DFT results

| Compound | Symmetry | System | Method | Remark | Result | measured |
|---|---|---|---|---|---|---|
| YZr2Ni | P4mm | - | SCAN | - | calculated VBM–CBM gap 0.0 eV | - |
| gallium(II) sulfide | No. 160 | - | r2SCAN+D3(BJ) | - | E_form -0.8 eV atom⁻¹ | GaS (P63/mmc): formation enthalpy -50 kcal/mol (298 K) |
| In₂Ga₂As₃Sb | No. 156 | -1% (0001) biaxial strain | LDA | - | volume 26 Å^3/atom | - |
| ordered GaTe₀.₅S₀.₅ | No. 186 | - | HSE06+D3 | without LO-TO splitting | highest optical phonon frequency at Γ 317 cm^-1 | - |
| TiVCo2Bi2 | P-4m2 | on the lattice of TiVCo2Sb2 | r2SCAN+rVV10 | - | calculated VBM–CBM gap 0.0 eV | - |
| SrCaSn₄Se₆ | No. 12 | - | rMS-RPBEl | doubtful | me* 0.17 m_e | - |
| Y3InN | Pm-3m | +2.25% biaxial strain in the (001) plane | PBEsol | - | volume 22 Å^3/atom | - |
| BeZnGe2Sb3P | P1 | - | r²SCAN | - | volume 25 Å^3/atom | - |
| ordered Ga₀.₅Al₀.₅N | No. 31 | -1.5% (001) biaxial strain | r²SCAN | - | E_strained − E_unstrained 7.696 meV/atom; average of the two in-plane principal stresses (tension taken as positive) -7.441 GPa | - |
| Mg2LaTaO6 | R-3 | - | CAM-B3LYP | - | lowest optical phonon frequency at Γ (imaginary shown as negative) 82.71 cm^-1 | - |
| Sc₂GaAlN₄ | No. 82 | - | SCAN | - | calculated VBM–CBM gap 3.2 eV | - |
| BeCd4Te5 | I-4 | - | PBEsol | - | E_form -0.4 eV atom⁻¹ | - |
| Sn₂TiSe₆ | No. 12 | - | rVV10 | - | mean Sn-site bond distance (CN = 6) 2.777 Å | - |
| WZn7 | Fm-3m | - | PBEsol | - | volume 14 Å^3/atom | - |
| Mg2HfZn6 | P6/mmm | - | r²SCAN | - | volume 16 Å^3/atom | - |
| VPd₃ | No. 221 | +0.8% (111) biaxial strain | PBEsol | not the ground state | density of states N(E) averaged over approximately EF ± 0.2 eV 1.159 states/eV per atom; Fermi-surface average of vF 2.199 10⁵ m/s; spin polarization near the Fermi level 89.59 %; largest local magnetic moment (spin contribution) 1.331 Bohr magnetons; E_strained − E_unstrained 2.356 meV/atom; average of the two in-plane principal stresses (tension taken as positive) 3.219 GPa | - |